{"formula": "2H-MoS2 (space group P63/mmc) with N replacing 2.08% of the S atoms (7.7×10²⁰ cm⁻³)", "case": "bulk layered structure, periodically repeated neutral impurities, r2SCAN+rVV10 lattice of the pure host, spin-orbit coupling not included", "xc": "LAK on r2SCAN+rVV10 geometries", "remark": "not checked against measurements", "undoped-host energy of the K conduction-band valley measured from the conduction band minimum [eV]": 0.040, "change on doping in the energy of the conduction valley at K relative to the band edge [eV]": -0.087}
{"formula": "2H-MoS2 (P63/mmc) with C on 2.08% of the S sites (7.7×10²⁰ cm⁻³)", "case": "bulk layered crystal, periodic array of neutral dopants, at the undoped r2SCAN+rVV10 lattice, no spin-orbit coupling", "xc": "HSE06 on r2SCAN+rVV10 geometries", "remark": "not checked against measurements", "undoped-host energy of the K conduction-band valley measured from the conduction band minimum [eV]": 0.001, "change on doping in the energy of the conduction valley at K relative to the band edge [eV]": -0.095}
{"formula": "2H-MoTe2 (P63/mmc) with Sn on 4.17% of the Mo sites (5.4×10²⁰ cm⁻³)", "case": "bulk layered crystal, periodic array of neutral dopants, at the undoped r2SCAN+rVV10 lattice, no spin-orbit coupling", "xc": "LAK on r2SCAN+rVV10 geometries", "remark": "not checked against measurements", "undoped-host energy of the K conduction-band valley measured from the conduction band minimum [eV]": 0.172, "energy depth of the K valence valley under the valence band edge, undoped host [eV]": 0.025}